DFT results

Crystal & Symmetry & Case & Method & Remark & Result \\
\hline
orthorhombic Hf$_{3}$Co$_{6}$B$_{3}$Si$_{2}$Ge & Fmm2 & -1.5% biaxial strain in the (001) plane & MVS & - & density of electronic states g(E) within roughly 0.4 eV on either side of the Fermi level 0.516 states/eV per atom \\
tetragonal Pt$_{4}$CoAl$_{5}$ & P4/mmm & on the lattice of Rh4CoAl5 & DFT-PBEsol & - & calculated band-gap energy 0.00 eV \\
orthorhombic Ti$_{3}$Pt$_{2}$NiSi$_{3}$ & Imm2 & - & DFT-PBEsol & - & mean atomic volume 15.8 Å3/atom \\
monoclinic Cd$_{3}$HgSSe$_{3}$ & Pm & - & DFT (LDA) & doubtful: it includes the strain energy of another functional's geometry & ΔH$_{f}$ -0.44 eV/atom \\
InBPAs & R3m & - & DFT-PBEsol & - & mean atomic volume 17.8 Å3/atom \\
trigonal Ti$_{2}$Mo$_{2}$SSe$_{7}$ & P3m1 & - & vdW-DF2 & - & density of electronic states g(E) within roughly 0.4 eV on either side of the Fermi level 0.315 states/eV per atom \\
rhombohedral SbB$_{4}$P$_{5}$ & R3m & - & PET-MAD-S 1.6 (machine-learned potential) & - & c$_{11}$ 282.6 GPa; c$_{12}$ 70.01 GPa; c$_{13}$ 15.87 GPa; c$_{33}$ 140.4 GPa; c$_{44}$ -8.80 GPa \\
trigonal Sc$_{3}$Pd$_{2}$Cu & P$\bar{3}$m1 & - & DFT-PBEsol & - & lowest optical phonon frequency at Γ (imaginary shown as negative) 61.47 cm⁻¹ \\